First-principles data

- monoclinic BeBr4CsK (#11): r²SCAN+rVV10 electron mass (at 16° from [101]) 0.34 m_e, electron mass (at 7° from [10−1]) 0.35 m_e, electron mass (along b) 0.36 m_e
- orthorhombic BiCaGaO4 (#63): r2SCAN electron mass (along b) 0.55 m_e, electron mass (along c) 0.65 m_e, electron mass (along a) 1.9 m_e
- monoclinic MoO4Zn (#14): r2SCAN electron mass (along b) 1.3 m_e, electron mass (at 5° from c) 2.7 m_e, electron mass (at 5° from the normal to the bc plane) 12 m_e
- SnGeF6 (C2/m): r2SCAN electron mass (along b) 0.89 m_e, electron mass (at 15° from c) 0.93 m_e, electron mass (at 15° from the normal to the bc plane) 1.0 m_e
- tetragonal F8GaIn5 (#82): r2SCAN electron mass (in the ab plane) 0.63 m_e, electron mass (along c) 0.70 m_e
- monoclinic Br8PbPuRb2 (#10): r²SCAN+rVV10 electron mass (along a) 8.9 m_e
- triclinic Al2MnSSe3 (#1): r2SCAN electron mass (at 7° from [1−1−1]) 1.5 m_e, electron mass (at 25° from the normal to the bc plane) 2.4 m_e, electron mass (at 18° from [01−1]) 5.1 m_e
- CsNaTlAs (Imm2): r²SCAN+rVV10 electron mass (along a) 0.40 m_e, electron mass (along b) 0.76 m_e
- triclinic C16H12ClFN2 (#2): r²SCAN+rVV10 electron mass (at 7° from b) 2.3 m_e, electron mass (at 7° from a) 10 m_e
- rhombohedral Cl6GaNa2Y (#146): r²SCAN+rVV10 electron mass (in the ab plane) 2.6 m_e, electron mass (along c) 3.3 m_e
- tetragonal AgInMn2Te4 (#121): r²SCAN+rVV10 electron mass (in the ab plane) 1.0 m_e, electron mass (along c) 0.51 m_e
- monoclinic KO8RbRe2 (#12): r2SCAN electron mass (at 9° from c) 4.0 m_e, electron mass (at 9° from the normal to the bc plane) 6.2 m_e, electron mass (along b) 9.8 m_e